Fm-3m KBr(110) on P-4m2 AlGaAs2(112) [zincblende (110)]
functional: r2SCAN+rVV10 with HSE06 band edges
valence band offset Ev(film) − Ev(substrate): -2.36 eV
conduction band offset Ec(film) − Ec(substrate): 1.41 eV

Pm-3m NdCd(111) on P63/mmc Ru(0001)
functional: r2SCAN+rVV10
work of separation: 3.10 J/m²
minimum interfacial distance: 2.48 Å
contact potential difference: -2.61 eV

P4/nmm SrHCl(001) on Pn-3m Cu2O(110)
functional: r2SCAN+rVV10 with HSE06 band edges
valence band offset Ev(film) − Ev(substrate): -1.70 eV
conduction band offset Ec(film) − Ec(substrate): 1.39 eV

ErSi/ZnSe(110) contact
functional: r2SCAN with HSE06 band edges
remark: this method failed a lab check: a barrier's change between two contacts on one III–V crystal; this method failed a lab check: a barrier's change between two nitrides or other such compounds on Si or Ge; 4f levels left out
barrier height ΦBn: 0.0734 eV
barrier height ΦBp: 2.22 eV

GaP/Al0.9375Ga0.0625As0.1875P0.8125 on GaP(001)
functional: HSE06+SOC
conduction band offset Ec(second layer) − Ec(first layer): -0.576 eV
valence band offset Ev(first layer) − Ev(second layer): 0.385 eV
computed band gap Eg of the first layer: 2.22 eV
computed band gap Eg of the second layer: 2.03 eV

P63mc CdS(11-20) on I-42d ZnCN2(110)
functional: r2SCAN+rVV10
work of separation: 0.548 J/m²
minimum interfacial distance: 2.32 Å
interface dipole Δ: -0.0528 eV

P63/mmc Co(0001) on F-43m GaP(111)B
functional: r2SCAN+rVV10
minimum interfacial distance: 2.18 Å
interface dipole Δ: -0.726 eV

HgI2/ZrNCl van der Waals heterostructure
functional: HSE06 with r2SCAN's spin-orbit shift
computed band gap Eg of the bottom layer: 2.88 eV
computed band gap Eg of the top layer: 2.56 eV

Fe2P-type Ni2P
functional: DFT-r2SCAN
calculated density: 7.54 g/cm³
energy above the convex hull of competing phases: 33 meV per atom
cohesive energy (E_coh): 4.72 eV atom⁻¹
DOS at the Fermi level: 0.64 per eV per atom
observed: density = 7.33 g/cm³ (hexagonal)

GaGeTe on GeBi2Te4
functional: HSE06 with r2SCAN's spin-orbit shift
computed band gap Eg of the top layer: 1.58 eV

Fm-3m Pt(111) on C2/c Ta6S(001)
functional: r2SCAN+rVV10
work of separation: 6.75 J/m²
minimum interfacial distance: 2.49 Å
contact potential difference: 2.11 eV

F-43m CdS(111)A on P63/mmc Li3As(0001)
functional: r2SCAN+rVV10 with HSE06 band edges
valence band offset Ev(film) − Ev(substrate): -1.73 eV
conduction band offset Ec(film) − Ec(substrate): -0.702 eV

Mo3V on amorphous ZrO2
functional: DFT-r2SCAN
remark: a learned potential made the glass
separated-electrode WF: 4.10 eV
rigid work of separation: 2.98 J/m²

Fe4LuGe2 [Pnnm], (010) facet
functional: DFT-r2SCAN
surface formation energy: 1.90 J/m²

R-3m RbLuS2(10-14) on Pm-3m BaSnO3(110)
functional: r2SCAN+rVV10 with HSE06 band edges
valence band offset Ev(film) − Ev(substrate): 2.32 eV
conduction band offset Ec(film) − Ec(substrate): 2.97 eV

I41/amd Sn(101) on P42/mnm Ti2N(110)
functional: r2SCAN+rVV10
work of separation: 3.59 J/m²
minimum interfacial distance: 2.81 Å
contact potential difference: 0.763 eV